{"compound": "InGaAl3P5", "space_group": "Imm2", "system": "-1% biaxial strain in the (001) plane", "method": "r2SCAN", "E(ε) − E(0) [meV atom⁻¹]": 1.787, "average in-plane stress (tensile positive) [GPa]": -1.350}
{"compound": "BaAg2TiF8", "space_group": "P2/m", "system": "under biaxial strain of +1.5% in the (100) plane", "method": "r2SCAN", "E(ε) − E(0) [meV atom⁻¹]": 1.756, "average in-plane stress (tensile positive) [GPa]": 1.109}